First-principles data

C6Cl2N2S4 [P21/c, no. 14], pressure: 2 GPa by rVV10 -> mean electron mass 1.12 electron masses
Al8PAs5Sb2 [R3m, no. 160], +1% isotropic strain within the (11-20) plane by r2SCAN -> mean electron mass 0.35 electron masses
Mg3Al2SiO8 [Cm] by PBEsol -> mean electron mass 0.35 electron masses
NaBeSb [P4/nmm], on the lattice of NaBeAs by TASK -> mean electron mass 0.49 electron masses
chalcopyrite CuAlS2 [I-42d] by HSE06 (remark: doubtful: the result may have an error that comes from the set-up or the analysis) -> mean electron mass 0.30 electron masses [observed: electron mass = 0.12 m_e (single crystal, exciton reflectivity analysis)]
Cs2SeS2 [Cmc21, no. 36], ε = -3% along [001], all other strain components zero by PBEsol -> mean electron mass 0.55 electron masses
C6H10Cl4N4Pd [P-1] by r2SCAN+rVV10 (remark: doubtful) -> mean electron mass 2.34 electron masses
AlN [F-43m, no. 216], pressure: 9 GPa by vdW-DF-cx -> mean electron mass 0.36 electron masses